crystal	space group	system	theory	DOS near E_F (about ±0.2 eV) [states/eV per atom]	Fermi-surface average of v_F [10⁵ m/s]
rhombohedral ordered Sn0.25Si0.75	No. 166	on the lattice of GeSi3	revTPSS	0.417	9.462